DFT results

DFT-HSE06 gives an O monovacancy complexed with Nb on the Hf site (V_O–Nb_Hf) in m-HfO₂ (4-fold Hf-coordinated O site, mean distance 2.20 Å, total magnetic moment 1 μB for q = -2 and 2 μB for q = -3, metastable configuration for q = -3) (remark: one charge would lose its carrier to a band; from an extrapolated curve; such values missed their lab check) a relaxation energy (charge -3, from the geometry of charge -2) of 0.70 eV and a Huang Rhys factor (charge -3, from the geometry of charge -2) of 19.